Formula; System; Method; Remark; Result
amorphous MoO₃ with 4.1 OH/nm² (model of the native oxide on Mo); reaction SiMe3(NMe2) → SiMe3* + NMe2* (SiMe3(NMe2) = (dimethylamino)trimethylsilane), 1.46 nm² supercell; optB88-vdW//r2SCAN+rVV10; "r2SCAN+rVV10 missed its lab check on barriers; one patch of a glass that a learned potential made"; transition-state energy (relative to the separated reactants) 0.13 eV
Y at an W site in a-W₂N; site-averaged; RPBE on r2SCAN geometries; "not checked against measurements; a learned potential made the glass; only 2 sites gave a value; sites were chosen for an easy hop of the host's atom"; "barrier to hop into a neighbouring W vacancy 0.60 eV; activation energy of the vacancy hop relative to W's own (barrier difference less binding) -2.46 eV"